Relaxed structures from a DFT study of these cases:
- the reaction Mg(OH)* + F* + H2O(g) → Mg(OH)2* + HF(g) at a top Mg atom (originally bonded to 5 F) on MgF2(110)
- the reaction Mg(OH)2* → Mg vacancy + Mg(OH)2(g) at a top Mg atom (originally bonded to 5 F) on MgF2(110)
- the reaction Mg* + 2 F* → Mg vacancy + MgF2(g) at a top Mg atom (originally bonded to 5 F) on MgF2(110)
- the reaction Mg* + 2 F* + 2 H2O(g) → Mg vacancy + Mg(OH)2(g) + 2 HF(g) at a top Mg atom (originally bonded to 5 F) on MgF2(110)
- the vacancy left by removing a top Mg atom (originally bonded to 5 F) and 2 F on MgF2(110)
- the etch reaction MgF2(s) + 2 H2O(g) → Mg(OH)2(g) + 2 HF(g) of bulk MgF2 (P42/mnm)
- a top Mg atom (originally bonded to 5 F) carrying 1 OH (the surface has 1 F fewer) on MgF2(110)
- a top Mg atom (originally bonded to 5 F) carrying 2 OH (the surface has 2 F fewer) on MgF2(110)

They can include metastable forms and reference structures, such as a clean host or a free molecule. Learned potentials proposed many of the starting structures, and made any amorphous part.

A slab (F94H2Mg48O2), relaxed in r2SCAN+rVV10 with the first 40 atoms held:
146
Lattice="13.0206 0 0 6.5103 12.1487 0 0 0 30" pbc="T T F"
F 0.002 -0.001 6
F 6.512 -0.001 6
F 6.512 3.036 6
F 13.023 3.036 6
F 6.512 6.074 6
F 13.022 6.073 6
F 6.512 9.111 6
F 13.022 9.111 6
Mg 6.51 1.518 7.135
Mg 13.02 1.518 7.135
Mg 6.51 4.555 7.135
Mg 13.02 4.555 7.135
Mg 6.51 7.592 7.135
Mg 13.02 7.592 7.135
Mg 6.51 10.629 7.135
Mg 13.02 10.629 7.135
F 2.028 1.517 7.167
F 4.482 1.518 7.162
F 8.538 1.517 7.167
F 10.992 1.518 7.162
F 4.481 4.555 7.162
F 8.538 4.554 7.167
F 10.992 4.554 7.162
F 15.048 4.555 7.167
F 4.481 7.592 7.163
F 8.538 7.591 7.167
F 10.992 7.591 7.162
F 15.048 7.592 7.167
F 8.538 10.629 7.167
F 10.992 10.629 7.162
F 15.048 10.629 7.167
F 17.503 10.629 7.162
Mg 3.255 -0.001 7.346
Mg 9.765 -0.001 7.346
Mg 3.255 3.036 7.346
Mg 9.765 3.036 7.346
Mg 3.255 6.074 7.346
Mg 9.765 6.073 7.346
Mg 9.765 9.11 7.346
Mg 16.275 9.111 7.346
F 6.496 0 8.549
F 13.01 -0.001 8.548
F 6.498 3.036 8.548
F 13.011 3.037 8.546
F 6.496 6.073 8.549
F 13.009 6.074 8.548
F 6.497 9.11 8.551
F 13.008 9.112 8.551
F 3.283 0.007 9.264
F 3.285 3.036 9.269
F 9.798 3.036 9.256
F 3.283 6.066 9.264
F 9.796 6.076 9.257
F 9.792 9.116 9.258
F 16.303 9.105 9.258
F 16.307 12.145 9.257
Mg 6.529 -0.001 10.53
F 1.308 1.514 10.493
F 7.827 1.512 10.483
Mg 9.78 1.516 10.528
Mg 6.538 3.037 10.527
Mg 13.044 3.037 10.52
F 7.827 4.561 10.484
Mg 9.78 4.557 10.528
F 14.329 4.559 10.494
Mg 6.529 6.074 10.53
Mg 13.039 6.077 10.528
F 7.822 7.597 10.495
Mg 9.776 7.596 10.528
F 14.329 7.596 10.5
Mg 16.283 7.586 10.536
Mg 6.523 9.109 10.535
Mg 13.033 9.113 10.535
F 7.818 10.626 10.501
Mg 9.772 10.636 10.536
F 14.332 10.624 10.495
Mg 16.287 10.626 10.529
Mg 6.528 12.145 10.527
Mg 3.266 1.524 10.553
F 5.226 1.524 10.58
F 11.739 1.52 10.567
Mg 3.266 4.549 10.553
F 5.226 4.549 10.58
F 11.739 4.553 10.567
F 5.221 7.586 10.568
F 11.735 7.591 10.562
F 11.732 10.635 10.569
F 18.245 10.631 10.562
F 3.205 0.001 11.818
F 3.158 3.036 11.844
F 9.745 3.036 11.798
F 9.751 6.077 11.801
F 16.226 6.072 11.818
F 9.754 9.111 11.804
F 16.264 9.111 11.804
F 16.261 12.145 11.801
F 0.087 0.003 12.516
F 6.672 3.036 12.497
F 13.132 3.036 12.508
F 6.624 6.092 12.506
F 13.107 6.07 12.516
F 6.581 9.116 12.519
F 13.091 9.105 12.52
F 13.134 12.129 12.506
Mg 3.319 0.005 13.734
F 4.58 1.518 13.684
Mg 9.799 3.037 13.707
F 4.58 4.555 13.683
Mg 3.319 6.068 13.733
Mg 9.805 6.076 13.712
Mg 9.8 9.111 13.715
Mg 16.311 9.111 13.715
Mg 16.316 12.146 13.712
F 11.033 1.519 13.802
Mg 3.318 3.036 13.776
F 11.033 4.554 13.802
F 11.036 7.595 13.85
F 17.546 10.627 13.849
Mg 6.561 1.518 13.897
Mg 13.052 1.52 13.89
Mg 6.56 4.555 13.897
Mg 13.052 4.552 13.891
F 4.531 7.602 13.853
Mg 6.552 7.595 13.93
Mg 13.065 7.587 13.939
Mg 6.555 10.634 13.94
F 11.041 10.619 13.853
Mg 13.063 10.627 13.931
F 8.588 1.516 13.971
F 8.588 4.557 13.971
F 8.582 7.59 13.955
F 15.093 7.601 13.956
F 8.583 10.621 13.957
F 15.093 10.632 13.955
O 2.119 1.494 14.317
O 15.14 4.58 14.317
F 6.453 3.037 15.04
F 6.48 0.009 15.053
F 12.957 0.015 15.075
F 12.927 3.036 15.065
F 6.48 6.064 15.052
F 12.958 6.058 15.075
F 6.519 9.112 15.073
F 13.029 9.109 15.073
H 1.869 1.46 15.249
H 14.89 4.615 15.249

A slab (F94H2Mg48O2), relaxed in r2SCAN+rVV10 with the first 40 atoms held:
146
Lattice="13.0206 0 0 6.5103 12.1487 0 0 0 30" pbc="T T F"
F 0.002 -0.001 6
F 6.512 -0.001 6
F 6.512 3.036 6
F 13.023 3.036 6
F 6.512 6.074 6
F 13.022 6.073 6
F 6.512 9.111 6
F 13.022 9.111 6
Mg 6.51 1.518 7.135
Mg 13.02 1.518 7.135
Mg 6.51 4.555 7.135
Mg 13.02 4.555 7.135
Mg 6.51 7.592 7.135
Mg 13.02 7.592 7.135
Mg 6.51 10.629 7.135
Mg 13.02 10.629 7.135
F 2.028 1.517 7.167
F 4.482 1.518 7.162
F 8.538 1.517 7.167
F 10.992 1.518 7.162
F 4.481 4.555 7.162
F 8.538 4.554 7.167
F 10.992 4.554 7.162
F 15.048 4.555 7.167
F 4.481 7.592 7.163
F 8.538 7.591 7.167
F 10.992 7.591 7.162
F 15.048 7.592 7.167
F 8.538 10.629 7.167
F 10.992 10.629 7.162
F 15.048 10.629 7.167
F 17.503 10.629 7.162
Mg 3.255 -0.001 7.346
Mg 9.765 -0.001 7.346
Mg 3.255 3.036 7.346
Mg 9.765 3.036 7.346
Mg 3.255 6.074 7.346
Mg 9.765 6.073 7.346
Mg 9.765 9.11 7.346
Mg 16.275 9.111 7.346
F 0 0 8.547
F 6.506 0 8.548
F 6.506 3.036 8.548
F 13.021 3.035 8.548
F 6.505 6.073 8.551
F 13.021 6.073 8.551
F 6.511 9.111 8.551
F 13.017 9.112 8.551
F 3.257 0.001 9.267
F 3.257 3.034 9.267
F 9.767 3.037 9.255
F 3.257 6.061 9.262
F 9.767 6.081 9.256
F 9.767 9.123 9.262
F 16.277 9.103 9.255
F 16.277 12.147 9.255
F 1.297 1.518 10.536
Mg 3.256 1.518 10.538
F 5.214 1.518 10.54
F 7.809 1.518 10.529
Mg 9.766 1.517 10.531
F 11.723 1.518 10.532
Mg 6.514 3.039 10.526
Mg 13.018 3.04 10.526
F 5.21 4.551 10.541
F 7.809 4.559 10.522
Mg 9.766 4.562 10.525
F 11.722 4.559 10.525
F 14.322 4.551 10.538
Mg 6.509 6.074 10.536
Mg 13.022 6.075 10.537
F 5.212 7.59 10.535
F 7.809 7.594 10.532
Mg 9.766 7.602 10.53
F 11.722 7.594 10.535
F 14.32 7.59 10.532
Mg 16.276 7.583 10.53
Mg 6.512 9.11 10.537
Mg 13.02 9.111 10.537
F 7.812 10.634 10.538
F 11.72 10.634 10.541
F 14.32 10.625 10.522
Mg 16.276 10.622 10.526
F 18.233 10.625 10.525
Mg 6.507 12.146 10.525
Mg 13.024 12.145 10.525
Mg 3.256 4.544 10.552
Mg 9.766 10.641 10.552
F 3.255 0.028 11.843
F 3.254 3.008 11.843
F 9.765 3.046 11.792
F 3.255 6.067 11.813
F 9.765 6.083 11.798
F 9.765 9.117 11.813
F 16.275 9.101 11.798
F 16.276 12.138 11.792
F 6.525 3.049 12.505
F 13.013 3.049 12.503
F 6.51 6.075 12.52
F 13.024 6.074 12.521
F 6.515 9.11 12.52
F 13.022 9.111 12.52
F 13.033 12.136 12.504
F 19.522 12.136 12.504
Mg 9.765 3.052 13.702
Mg 3.257 6.064 13.726
Mg 9.767 6.086 13.709
Mg 9.766 9.12 13.726
Mg 16.276 9.098 13.709
Mg 16.278 12.133 13.703
Mg 3.256 0.02 13.768
F 8.56 1.517 13.845
F 10.973 1.518 13.841
Mg 3.255 3.015 13.767
Mg 6.575 1.518 13.866
Mg 12.958 1.517 13.865
F 4.49 4.558 13.927
Mg 6.517 4.552 13.94
F 8.543 4.571 13.882
F 10.991 4.571 13.878
Mg 13.016 4.552 13.94
F 15.045 4.558 13.93
F 4.484 7.584 13.903
Mg 6.512 7.592 13.936
F 8.539 7.6 13.905
F 10.995 7.601 13.903
Mg 13.021 7.592 13.937
F 15.049 7.583 13.906
Mg 6.506 10.632 13.94
F 8.533 10.626 13.93
F 10.999 10.626 13.927
Mg 13.027 10.633 13.94
F 15.053 10.613 13.881
F 17.501 10.612 13.88
O 1.965 1.517 14.19
O 4.547 1.518 14.188
F 6.627 0.012 15.068
F 12.904 0.012 15.067
H 1.755 1.518 15.134
H 4.755 1.518 15.132
F 6.627 3.023 15.068
F 12.905 3.023 15.067
F 6.519 6.073 15.075
F 13.011 6.073 15.075
F 6.502 9.111 15.074
F 13.03 9.112 15.075

A slab (F94H2Mg48O2), relaxed in r2SCAN+rVV10 with the first 40 atoms held:
146
Lattice="13.0206 0 0 6.5103 12.1487 0 0 0 30" pbc="T T F"
F 0.002 -0.001 6
F 6.512 -0.001 6
F 6.512 3.036 6
F 13.023 3.036 6
F 6.512 6.074 6
F 13.022 6.073 6
F 6.512 9.111 6
F 13.022 9.111 6
Mg 6.51 1.518 7.135
Mg 13.02 1.518 7.135
Mg 6.51 4.555 7.135
Mg 13.02 4.555 7.135
Mg 6.51 7.592 7.135
Mg 13.02 7.592 7.135
Mg 6.51 10.629 7.135
Mg 13.02 10.629 7.135
F 2.028 1.517 7.167
F 4.482 1.518 7.162
F 8.538 1.517 7.167
F 10.992 1.518 7.162
F 4.481 4.555 7.162
F 8.538 4.554 7.167
F 10.992 4.554 7.162
F 15.048 4.555 7.167
F 4.481 7.592 7.163
F 8.538 7.591 7.167
F 10.992 7.591 7.162
F 15.048 7.592 7.167
F 8.538 10.629 7.167
F 10.992 10.629 7.162
F 15.048 10.629 7.167
F 17.503 10.629 7.162
Mg 3.255 -0.001 7.346
Mg 9.765 -0.001 7.346
Mg 3.255 3.036 7.346
Mg 9.765 3.036 7.346
Mg 3.255 6.074 7.346
Mg 9.765 6.073 7.346
Mg 9.765 9.11 7.346
Mg 16.275 9.111 7.346
F 13.021 0.003 8.55
F 6.508 3.034 8.547
F 6.506 6.074 8.549
F 6.507 9.113 8.549
F 13.016 12.146 8.547
F 13.032 3.045 8.56
F 13.03 6.064 8.563
F 13.018 9.107 8.552
F 3.252 -0.001 9.261
F 3.243 3.037 9.257
F 9.768 3.036 9.258
F 9.766 6.076 9.258
F 16.259 6.067 9.256
F 9.759 9.115 9.259
F 16.271 9.109 9.256
F 16.275 12.147 9.257
F 1.292 1.527 10.54
Mg 3.256 1.512 10.536
F 5.213 1.513 10.531
F 7.809 1.517 10.521
Mg 9.761 1.517 10.534
F 11.715 1.509 10.53
Mg 6.517 3.034 10.53
Mg 13.001 3.03 10.543
F 5.221 4.548 10.517
Mg 3.282 4.551 10.521
F 7.809 4.561 10.522
Mg 9.76 4.557 10.532
F 11.718 4.552 10.523
Mg 6.507 6.075 10.536
F 5.208 7.596 10.517
F 7.802 7.592 10.536
Mg 9.756 7.595 10.534
F 11.71 7.601 10.521
Mg 16.271 7.594 10.529
Mg 6.503 9.111 10.534
Mg 13.013 9.111 10.538
F 7.801 10.626 10.527
Mg 9.756 10.631 10.541
F 11.713 10.635 10.539
F 14.316 10.621 10.519
Mg 16.271 10.628 10.531
F 18.227 10.633 10.534
Mg 6.511 12.145 10.533
Mg 13.022 12.144 10.528
F 14.325 4.56 10.638
Mg 12.994 6.082 10.552
F 14.311 7.582 10.552
F 3.199 0.004 11.819
F 3.256 3.023 11.8
F 9.756 3.04 11.806
F 3.305 6.081 11.79
F 9.763 6.073 11.808
F 9.754 9.111 11.807
F 16.266 9.11 11.803
F 16.258 12.144 11.803
F 0.016 0.002 12.518
F 12.956 3.017 12.53
F 6.535 3.056 12.506
F 6.481 6.073 12.519
F 12.924 6.086 12.537
F 6.497 9.113 12.518
F 13.008 9.108 12.518
F 13.061 12.13 12.503
H 14.733 4.546 12.712
Mg 3.261 0.008 13.741
F 4.529 1.517 13.723
Mg 3.258 3.029 13.743
Mg 9.737 3.034 13.719
O 14.952 4.559 13.655
Mg 9.737 6.08 13.722
Mg 16.26 6.071 13.718
Mg 9.744 9.115 13.72
Mg 16.257 9.108 13.717
Mg 16.261 12.14 13.715
Mg 6.506 1.515 13.901
F 8.522 1.51 13.912
F 10.964 1.513 13.865
Mg 12.985 1.516 13.907
Mg 6.492 4.554 13.945
F 8.512 4.555 13.895
F 10.951 4.557 13.946
F 4.465 7.594 13.913
Mg 6.49 7.595 13.935
F 8.512 7.598 13.886
F 10.963 7.598 13.923
Mg 12.996 7.59 13.946
F 15.026 7.599 13.893
Mg 6.498 10.631 13.94
F 8.524 10.625 13.925
F 10.983 10.622 13.885
Mg 13.007 10.628 13.929
F 15.035 10.628 13.92
F 17.49 10.622 13.876
F 4.474 4.561 13.975
Mg 12.952 4.551 14.057
O 2.062 1.507 14.3
F 6.454 0.006 15.055
F 12.923 0.003 15.079
F 6.478 3.018 15.061
F 12.9 2.991 15.13
F 6.521 6.079 15.075
F 12.964 6.103 15.131
F 6.489 9.112 15.073
F 13.005 9.116 15.073
H 1.82 1.498 15.235
